r2SCAN+U predicts that rhombohedral ZnNiO2 [No. 166] has a net spin moment of 0.0 μB/atom.
PBE predicts that tetragonal YTiSi [No. 129] has a calculated E_gap of 0.0 eV.